Simulation summary

(010) AgZnGaTe₃ surface in No. 8 by band alignment in G0W0 (on r2SCAN's bands) → electron affinity χ of the lowest-energy surface from G_0W_0 4.45 eV
Ca4Ta2O9 in P-3c1, (0001) surface by G0W0@r2SCAN, with the vacuum from r2SCAN → electron affinity χ of the lowest-energy surface from G_0W_0 -1.79 eV, ionisation energy of the most stable surface (G₀W₀) 5.25 eV
(31-1) La₄Nd₂O₉ surface in No. 12 by G0W0@r2SCAN, with the vacuum from r2SCAN (remark: about 0.9 eV more on a face of like energy; 4f levels left out) → electron affinity χ of the lowest-energy surface from G_0W_0 0.47 eV, ionisation energy of the most stable surface (G₀W₀) 6.26 eV
(100) orthorhombic MgSiN₂ surface in No. 33 by G0W0@r2SCAN, with the vacuum from r2SCAN → electron affinity χ of the lowest-energy surface from G_0W_0 0.73 eV, ionisation energy of the most stable surface (G₀W₀) 7.01 eV
(001) V₂Mo₂O₁₁ surface in No. 5 by band alignment in G0W0 (on r2SCAN's bands) → electron affinity χ of the lowest-energy surface from G_0W_0 6.33 eV